Calculated properties

binary-encounter-Bethe (BEB) theory on Hartree-Fock orbitals with an ωB97M-V threshold predicts that gaseous SiH2(iBu) (name: dihydrido(isobutyl)silicon) (remark: this method missed its lab check) has a total electron ionization (EI) cross-section maximum of 14.8 Å².
HSE06 predicts that Mg-on-Ga substitutional defect near the amorphous Al2O3/amorphous InGaZnO4 heterointerface (0.2 Å into the amorphous InGaZnO4 from interface 2, at a site bonded to 5 O) (remark: one site in one model; a metastable level; the glass itself may hold the carrier; involves a charge at which the stack's own anions bond to each other; this method missed its lab check; includes rebonding) has a ΔQ (+1/0) of 5.1 amu^½ Å.